crystal	space group	case	theory	remark	result
CaPtGe	P31m	neutral Pt vacancy (next to 3 Ca and 6 Ge), 27-atom cell	optB88-vdW	-	density of states within about 0.4 eV of the Fermi energy 0.553 states/eV per atom
La$_{2}$Ni$_{2}$Sn	P4/mbm, no. 127	-	GGA-PBEsol	-	E$_{f}$ -0.54 eV per atom
La6Ag5Al	-	(010) film, about 8 Å thick ({110} on the underlying cubic axes)	GGA-PBEsol	-	vacuum work function 3.08 eV
Mg$_{3}$ZrIr$_{4}$	Im$\bar{3}$m, no. 229	neutral Zr vacancy, 32-atom cell	mBEEF	doubtful: the average over energy may be far from the value at the Fermi level itself, and can even change the other way	density of states within about 0.4 eV of the Fermi energy 0.620 states/eV per atom
orthorhombic EuAuZn2Ge	Fmm2, #42	-	HSE06 hybrid DFT	-	density of states within about 0.4 eV of the Fermi energy 0.285 states/eV per atom; spin polarization near the Fermi level 2.51 %; max. atomic spin moment m$_{s}$ 6.967 μB
In7Te10	R32	Mg substituting for Te (site 5 of 5), 1 in 20	HSE06 hybrid DFT	doubtful: a label or description may not fit the structure that was computed	computed largest energy gap near the Fermi level 0.909 eV; computed energy of the lowest unoccupied state relative to the highest occupied state 0.909 eV
Sc4CP2	Pbam	-	HSE06 hybrid DFT	doubtful: it includes the strain energy of another functional's geometry	E$_{f}$ -1.23 eV per atom
Ti$_{3}$Pt$_{2}$NiSi$_{3}$	P3m1, no. 156	(11$\bar{2}$0)-oriented surface, 4.1 Å film	GGA-PBEsol	-	E$_{surf}$ 2.25 J m-2
SrBe$_{2}$PAs	I4mm, no. 107	(1 0 0)-oriented surface, 7.4 Å film	TASK	doubtful: the cells may differ in a second way, such as a distortion that only some of them made, so their differences needn't come from the stated change	computed minimum direct band gap 1.688 eV
PdNi$_{4}$	-	thin film exposing the (110) face, about 8 Å thick ({210} on the underlying cubic axes), with Co for the outermost Ni	DFT-LDA	-	density of states within about 0.2 eV of the Fermi energy 1.779 states/eV per atom; spin polarization near the Fermi level -78.15 %; max. atomic spin moment m$_{s}$ 1.990 μB
Hf2CuGe	P21/m	-	r2SCAN meta-GGA	-	density of states within about 0.2 eV of the Fermi energy 0.700 states/eV per atom; G$_{H}$ 75.11 GPa; Young's modulus E in the Hill approximation 192.5 GPa; VRH Poisson's ratio 0.281; aggregate compressional wave velocity V$_{P}$ 4.611 km/s; speed of sound (shear waves, polycrystal) 2.544 km/s
Y8RuCu2	C2/m	(110) surface, 9.6 Å film	r2SCAN meta-GGA	-	density of states within about 0.2 eV of the Fermi energy 1.121 states/eV per atom